First-principles data

Calculations on YBiO<sub>2</sub>I<sub>2</sub> in P4mm with HSE06+D3 yield a V/N of 24.4 Å3/atom.

Calculations on ScRh2Pt2In3 in Cm with r2SCAN yield a V/N of 16.9 Å3/atom.

With HSE06, we obtain for Ca2RhAgN in P4/mmm a V/N of 19.4 Å3/atom.

Calculations on Fe<sub>2</sub>GaB<sub>2</sub> in Cmmm with MACE-MPA-0 (machine-learned potential) yield a V/N of 9.0 Å3/atom.

With HSE06+D3, we obtain for In<sub>2</sub>Al<sub>3</sub>GaSe<sub>6</sub> in Cm a V/N of 27.1 Å3/atom.

With PET-OMat-S (machine-learned potential), we obtain for YIr<sub>3</sub>AlB in P6<sub>3</sub>/mmc a V/N of 15.5 Å3/atom.

Calculations on Sr<sub>2</sub>LaYO<sub>8</sub> in Cm with PBEsol yield a V/N of 15.1 Å3/atom.

Calculations on Mg<sub>2</sub>ZnCoF<sub>8</sub> in P-1 with r2SCAN yield a V/N of 11.1 Å3/atom.

Calculations on BaLaPd<sub>2</sub>P<sub>2</sub> in P-3m1 with MACE-MPA-0 (machine-learned potential) yield a V/N of 22.9 Å3/atom.

With r²SCAN+SOC, we obtain for Zr<sub>3</sub>GaSe in Cmcm a V/N of 21.2 Å3/atom.

With PET-OMat-S (machine-learned potential), we obtain for NiCu<sub>2</sub>Si in Fmmm a V/N of 11.5 Å3/atom.

Calculations on Sc4CSe3 in Cmmm with LDA yield a V/N of 17.5 Å3/atom.